First-principles data

According to r²SCAN, Y₃P₂S(103) (Immm, no. 71) has a r²SCAN adsorption energy E_ads of molecularly adsorbed H₂ of -0.18 eV.
According to r²SCAN, YTiO₃F (C2/m, no. 12) has a bulk modulus B_0 of 93 GPa.
According to HSE, CaTeO3 (Pca21) has a calculated bandgap of 4.80 eV.
At the r²SCAN level, TiWNi₆ (P4/mmm, no. 123) shows an enthalpy of formation of -0.12 eV atom⁻¹.
According to r2SCAN+rVV10, Ga₂S₃ (P-3m1, no. 164) has a density of 4.09 g cm⁻³, an E_hull (compound itself excluded from the hull) of 148 meV atom⁻¹ and a cohesive energy of 3.73 eV atom⁻¹. Experimentally, Ga2S3 (Cc) has a cohesive energy of 3.92 eV per atom (heats of formation). Experimentally, Ga2S3 (α) has a density of 3.65 g/cm³.
According to r²SCAN, Li4LaP2 (R-3m) has a density of 3.18 g cm⁻³, an E_hull (compound itself excluded from the hull) of 10 meV atom⁻¹, a cohesive energy of 3.41 eV atom⁻¹ and a DOS at E_F of 0.28 per eV per atom.
At the r²SCAN level, ScNbO₂(100) (P2₁/m, no. 11) shows a r²SCAN adsorption energy E_ads of molecularly adsorbed H₂ of -0.10 eV.
According to derived from HSE06, and from the study of self-trapping (r2SCAN, with the carrier's self-interaction removed), with any spin-orbit correction, cubic SrTiO3 (Pm-3m) has a calculated separation of the self-trapped hole level from the CBM (any SOC correction included in the gap) of 2.42 eV.
According to HSE, Ca3Ga3NbSi2O14 (P321) has a calculated bandgap of 5.36 eV.
At the r²SCAN level, Na2UO4 (Pbam) shows an electron effective mass m* of 12.48 m₀.
According to r2SCAN+rVV10, orthorhombic BaSi2 (Pnma) has a total magnetic moment per atom of 0.00 μ_B/atom.
According to r2SCAN+rVV10, CsCl-type TiIr(211) has an E_vac − E_F of 4.13 eV.